DFT results

GW (G0W0 from r²SCAN) gives ordered Sn0.75Ge0.25O2 in P-4m2, tetragonal ((110) in-plane biaxial strain of -2%) a calculated minimum direct energy gap of 3.884 eV.